DFT results

Compound & Symmetry & System & Method & Electron affinity [eV] \\
\hline
rhombohedral InSbTe$_{2}$(11-20) slab & R3m & 4.3 Å film & WC & 3.64 \\
tetragonal MoAgLiO$_{4}$(1 0 0) slab & I-4 & 5.0 Å film & r2SCAN+rVV10 & 3.69 \\